DFT results

With DFT-PBEsol, we obtain for AuHf$_2$ [I4/mmm] a lattice parameter a of 3.214 Å, a length of lattice vector c of 11.56 Å, a D$_{calc}$ of 15.40 g/cm3, an average distance from each atom to its closest neighbor of 2.945 Å, a shortest Au–X distance (X in the first shell) of 2.945 Å and a maximum first-shell Au–neighbour separation r$_{max}$ of 3.214 Å. When it is measured, a = 3.231, c = 11.606 Å (C11b).
Calculations on MnS [P6$_3$/mmc] (under 2.5 GPa pressure) with DFT-PBEsol yield a lattice parameter a of 3.262 Å, a length of lattice vector c of 5.623 Å, a D$_{calc}$ of 5.574 g/cm3, an average distance from each atom to its closest neighbor of 2.350 Å, a shortest S–X distance (X in the first shell) of 2.350 Å and a maximum first-shell S–neighbour separation r$_{max}$ of 2.350 Å. When MnS (Fm-3m) at ambient pressure is measured, the density is 3990 kg/m³ (298 K).